Calculated properties

RuAsP (space group Pmn21); DFT-PBE; distance from ruthenium to the furthest atom in its first coordination sphere 2.518 angstrom
ordered RuGe0.5Si0.5 (space group P21), +0.8% [001] uniaxial strain; DFT-PBEsol; distance from ruthenium to the furthest atom in its first coordination sphere 2.950 angstrom; mean lateral strain ε_lat -0.287 %
Ru7Co (space group Amm2), +1% [001] uniaxial strain; DFT-PBEsol; distance from ruthenium to the furthest atom in its first coordination sphere 2.724 angstrom; mean lateral strain ε_lat -0.244 %
Ru5Rh (space group Pmm2), +1.5% uniaxial strain along [100]; DFT-PBE; distance from ruthenium to the furthest atom in its first coordination sphere 2.763 angstrom; mean lateral strain ε_lat -0.341 %
RuCo7 (space group Amm2), +2% uniaxial strain along [010]; DFT-PBE; distance from ruthenium to the furthest atom in its first coordination sphere 2.571 angstrom; mean lateral strain ε_lat -0.415 %
RuCo3Si8 (space group C2/m), at 5 GPa; DFT-PBE; distance from ruthenium to the furthest atom in its first coordination sphere 2.446 angstrom; ΔV/V -2.619 %
RuIrO4 (space group Cmmm), (100) biaxial strain, ε = -2.25%; DFT-r2SCAN; distance from ruthenium to the furthest atom in its first coordination sphere 1.952 angstrom; strain component in the direction normal to (100) 1.320 %
RuVO4 (space group P21/c), (001) biaxial strain, ε = +1%; DFT-PBEsol; distance from ruthenium to the furthest atom in its first coordination sphere 2.006 angstrom; strain component in the direction normal to (001) -0.893 %